DFT results

Al3Ge2Mg3Pt in P-62m, hexagonal, Ge-site Si (Si_{Ge}), 1 out of 6; PET-OMat-S (machine-learned potential); energy of substitution 0.20 eV
In3N2Y9 in P-3m1, trigonal, In-site Fe (Fe_{In}) (site 2 of 2), 1 out of 6; DFT (PBEsol); energy of substitution 2.80 eV
IrSrZn2 in P63/mmc, hexagonal, Zn-site Al (Al_{Zn}), 1 out of 16; DFT (r2SCAN); energy of substitution -0.76 eV
molybdenum diarsenide in C2/m, monoclinic, Mo-site Ca (Ca_{Mo}), 1 out of 12; MS0 (remark: doubtful: it includes the strain energy of another functional's geometry); energy of substitution 0.99 eV
ZnC2O4 in P21/c, Ga substituting for Zn, 1 in 6; rVV10; energy of substitution 1.17 eV
cobalt distannide in I4/mcm, tetragonal, Co-site Zr (Zr_{Co}), 1 out of 8; MACE-MPA-0 (machine-learned potential); energy of substitution -0.14 eV
NiAs-type AuSn, Au-site Pt (Pt_{Au}), 1 out of 16; SG4 (remark: doubtful: it includes the strain energy of another functional's geometry); energy of substitution -0.69 eV
Mg2GaSbN4 in Pmn21, Hg substituting for Ga, 1 in 4; DFT (PBEsol); energy of substitution 4.61 eV
Cd4STe5Zn2 in Cm, monoclinic, Te-site Sb (Sb_{Te}) (site 1 of 5), 1 out of 15; DFT (r2SCAN); energy of substitution 1.81 eV
F6NaRb2Tl in Fm-3m, cubic, Tl-site Pb (Pb_{Tl}), 1 out of 4; DFT (LDA) (remark: doubtful: it includes the strain energy of another functional's geometry); energy of substitution -0.18 eV
TiRh3 in Pm-3m, Ge substituting for Ti, 1 in 8; r2SCAN+SOC (remark: doubtful: it includes the strain energy of another functional's geometry); energy of substitution 1.60 eV
CaAl2Si2 in P63/mmc, Pb substituting for Si, 1 in 12; DFT (LDA) (remark: doubtful: it includes the strain energy of another functional's geometry); energy of substitution 0.57 eV